First-principles data

Ti substituting for W at the coincidence interface of tetragonal WSi2(110) with Ti-terminated TiN(111), one solute atom per 0.71 nm², with TiN strained 1.2% and 0.4% to fit a 4:9 surface-cell match at 0.2° rotation by r2SCAN (remark: not checked against measurements; an idealized interface, with no sites tried inside the TiN; the conductor would break within itself first) → free-surface segregation energy from a substitutional site in bulk WSi2 (negative if bound) (solute on the WSi2 fracture surface) -0.67 eV
Cu substituting for Si at the (211) twin boundary in C11b WSi2, one solute atom per 0.85 nm² by r2SCAN (remark: not checked against measurements) → free-surface segregation energy from a substitutional site in bulk WSi2 (negative if bound) (solute at its most stable site on either fracture surface) 0.16 eV